First-principles data

When CuNi2O3 (space group C2/m) (-2.4% uniaxial strain along [001]) is calculated with PBE, the net spin moment is 0.1 μB/atom.
When Fe (Im-3m) is measured, the saturation moment per atom is 2.2 μB (bcc, 0 K). We ran PBE on ferrite (Fe) and found that its net spin moment is 2.2 μB/atom.
We ran r²SCAN+rVV10 on Cs2AgTiF6 (space group Fm-3m) and found that its net spin moment is 0.1 μB/atom.
We ran PBE on Ca2CoSi3 (space group Pnnm) and found that its net spin moment is 0.0 μB/atom.
When unstrained GdCl3 (P63/m) is measured, the saturation moment per atom is 1.75 μB. When hexagonal GdCl3 (uniaxial strain ∥ [0001]: +1%) is calculated with LDA, the net spin moment is 1.8 μB/atom.
When VS2 (space group P-3m1) (at the lattice parameters of HfS2) is calculated with PBE, the net spin moment is 0.3 μB/atom.
We ran SCAN on CoO (space group I-4m2) and found that its net spin moment is 0.0 μB/atom.
We ran optB86b-vdW on a free-standing 2D crystal of MnPSe3 (remark: not the ground state) and found that its net spin moment is 0.9 μB/atom.